bare Mo(110), Cl atom (bonded to 3 Mo of the surface) of the adsorbed product of the step TiCl4 → TiCl3* + Cl*, coverage 0.89 per nm²
functional: r²SCAN+rVV10
remark: the product may have lower forms
shortest Cl(adsorbate)–Mo(surface) bond length: 2.51 Å
d_max(Cl–Mo_surf): 2.58 Å
z − z(top heavy atom of the adsorbate-free surface): 2.0 Å